scalar-relativistic r2SCAN predicts that the C + Ar system (two neutral atoms in free space) (lowest state found, referenced to the free atoms) (remark: not checked against measurements) has a potential energy of interaction with the atoms 0.1 Å apart of 8154.5 eV, a potential energy of interaction with the atoms 0.125 Å apart of 5741.7 eV, a potential energy of interaction with the atoms 0.15 Å apart of 4259.0 eV, a potential energy of interaction with the atoms 0.2 Å apart of 2573.6 eV, a potential energy of interaction with the atoms 0.25 Å apart of 1655.9 eV and a potential energy of interaction with the atoms 0.3 Å apart of 1106.6 eV.

scalar-relativistic PBE0 predicts that the Li + Zr system (two neutral atoms in free space) (lowest state found, referenced to the free atoms) (remark: not checked against measurements) has a potential energy of interaction with the atoms 0.8 Å apart of 70.21 eV, a potential energy of interaction with the atoms 0.9 Å apart of 45.91 eV, a potential energy of interaction with the atoms 1 Å apart of 29.99 eV, a potential energy of interaction with the atoms 1.1 Å apart of 19.53 eV, a potential energy of interaction with the atoms 1.2 Å apart of 12.75 eV and a potential energy of interaction with the atoms 1.3 Å apart of 8.410 eV.

scalar-relativistic r2SCAN predicts that the Ca + Cs system (two neutral atoms in free space) (lowest state found, referenced to the free atoms) (remark: not checked against measurements) has a potential energy of interaction with the atoms 0.25 Å apart of 11139.8 eV, a potential energy of interaction with the atoms 0.3 Å apart of 7194.8 eV, a potential energy of interaction with the atoms 0.35 Å apart of 4862.4 eV, a potential energy of interaction with the atoms 0.4 Å apart of 3427.7 eV, a potential energy of interaction with the atoms 0.45 Å apart of 2500.7 eV and a potential energy of interaction with the atoms 0.5 Å apart of 1865.7 eV.

scalar-relativistic CCSD(T) gives the Be + Ag system (two neutral atoms in free space) (lowest state found, referenced to the free atoms) (remark: not checked against measurements) a potential energy of interaction with the atoms 0.9 Å apart of 54.06 eV, a potential energy of interaction with the atoms 1 Å apart of 33.15 eV, a potential energy of interaction with the atoms 1.1 Å apart of 20.66 eV, a potential energy of interaction with the atoms 1.2 Å apart of 12.98 eV, a potential energy of interaction with the atoms 1.3 Å apart of 8.091 eV and a potential energy of interaction with the atoms 1.4 Å apart of 4.892 eV.